H loss from cyclo[CCCH2CH2CCH(O)CH2CH2]* to the surface, giving cyclo[CCCH2CH2CH(O)CCHCH2]* + H*, on Ir(211) by harmonic transition-state theory on RPBE//rev-vdW-DF2 => log10 of the forward rate constant in s⁻¹ at 200 °C 9.0, log10 of the forward rate constant in s⁻¹ at 300 °C 9.8, log10 of the forward rate constant in s⁻¹ at 400 °C 10.3, log10 kb (s⁻¹ per site, unit coverages) at 300 °C 3.8
Zn(C2H5)2(a) + MoOF4(a) → Zn(C2H5)2F(a) + MoOF3(a) on a Mo(110) surface by harmonic transition-state theory on rev-vdW-DF2 (remark: this method missed its lab check on barriers; the barrier may be too low, as DFT didn't follow the whole path) => log₁₀(k1/s⁻¹), forward step, per site with θ = 1 for each adsorbed reactant, T = 200 °C 10.4, log₁₀(k1/s⁻¹), forward step, per site with θ = 1 for each adsorbed reactant, T = 300 °C 10.8, log₁₀(k1/s⁻¹), forward step, per site with θ = 1 for each adsorbed reactant, T = 400 °C 11.1
reaction Rh(CH2CHCHCH2)* + O* → Rh(CH2CHCHCH)* + OH* on the Rh(111) surface by harmonic transition-state theory on r2SCAN+rVV10//rev-vdW-DF2 (remark: the same calculation in rev-vdW-DF2 missed its lab check on barriers; the slab's lower magnetic state isn't used) => log₁₀(k1/s⁻¹), forward step, per site with θ = 1 for each adsorbed reactant, T = 200 °C -2.7, log₁₀(k1/s⁻¹), forward step, per site with θ = 1 for each adsorbed reactant, T = 300 °C 0.1, log₁₀(k1/s⁻¹), forward step, per site with θ = 1 for each adsorbed reactant, T = 400 °C 2.0, log10 kb (s⁻¹ per site, unit coverages) at 300 °C -0.1
elementary step CH3CH2CH2CH3* + * → CH3CH2CH2CH2* + H* on Ru(10-15) by harmonic transition-state theory on r2SCAN+rVV10//rev-vdW-DF2 (remark: the same calculation in rev-vdW-DF2 missed its lab check on barriers) => log10 of the forward rate constant in s⁻¹ at 200 °C 8.6, log10 of the forward rate constant in s⁻¹ at 300 °C 9.2, log10 of the forward rate constant in s⁻¹ at 400 °C 9.7, log10 kb (s⁻¹ per site, unit coverages) at 300 °C 5.2, log10 of the reactive uptake coefficient per gas-surface collision at T = 300 °C 0.0
reaction Co(iPr-amd)* → Co* + iPr-amd* on Co/Si-terminated CoSi2(110), iPr-amd: N,N'-diisopropylacetamidinate by harmonic transition-state theory on RPBE//rev-vdW-DF2 => log10 of the forward rate constant in s⁻¹ at 200 °C 6.6, log10 of the forward rate constant in s⁻¹ at 300 °C 7.5, log10 of the forward rate constant in s⁻¹ at 400 °C 8.2, log10 kb (s⁻¹ per site, unit coverages) at 300 °C 4.1
decomposition of CH4* into CH3* and H* over Si/Ti-terminated TiSi2(131) in the C54 phase (lattice constants ordered a < b < c) by harmonic transition-state theory on RPBE//rev-vdW-DF2 => log10 of the forward rate constant in s⁻¹ at 200 °C 2.8, log10 of the forward rate constant in s⁻¹ at 300 °C 4.4, log10 of the forward rate constant in s⁻¹ at 400 °C 5.6, log10 kb (s⁻¹ per site, unit coverages) at 300 °C 9.3, log10 of the reactive uptake coefficient per gas-surface collision at T = 300 °C -9.7
SiHCH3(ads) → CH3(ads) + SiH(ads) on TaSi2(10-12) with Si termination by harmonic transition-state theory on optB88-vdW//rev-vdW-DF2 (remark: the same calculation in rev-vdW-DF2 missed its lab check on barriers; the surface itself rearranges) => log10 of the forward rate constant in s⁻¹ at 200 °C -2.0, log10 of the forward rate constant in s⁻¹ at 300 °C 0.5, log10 of the forward rate constant in s⁻¹ at 400 °C 2.2
reaction Sc(CH3NC(CH3)NCH2)* → Sc* + CH3NC(CH3)NCH2* on Al/Sc-terminated Al3Sc(111) precovered with 12.1 N per nm², 1.16 nm² cell by harmonic transition-state theory on RPBE//rev-vdW-DF2 (remark: the surface itself rearranges; the layer rearranges into a lower form than its reference; the layer has a lower arrangement that the search missed; counts from the reactant's rearranged layer; the top may be too high, as its layer is in a higher form than the reactant's; may include a further rebuilding of the surface; only an estimate, as no saddle converged) => log10 of the forward rate constant in s⁻¹ at 200 °C -6.2, log10 of the forward rate constant in s⁻¹ at 300 °C -2.8, log10 of the forward rate constant in s⁻¹ at 400 °C -0.4
elementary step Al(CH3)3Br* + * → Al(CH3)3* + Br* on W(110) by harmonic transition-state theory on optB88-vdW//rev-vdW-DF2 (remark: the same calculation in rev-vdW-DF2 missed its lab check on barriers; a bond is so stretched that an adsorbate may be little more than its pieces; no saddle, as the path falls straight to the products; further bonds break past the saddle) => log10 of the forward rate constant in s⁻¹ at 200 °C 11.2, log10 of the forward rate constant in s⁻¹ at 300 °C 11.5, log10 of the forward rate constant in s⁻¹ at 400 °C 11.6